DFT results

Compound	Symmetry	Theory	Remark	Energy relative to the composition-weighted average of ZrB2 and ZrAl2 in their P6/mmm forms [meV per atom]
Zr4AlB7	P-6m2, hexagonal	HSE06 hybrid DFT	doubtful: the cell and its end members may not have kept one structure	165.9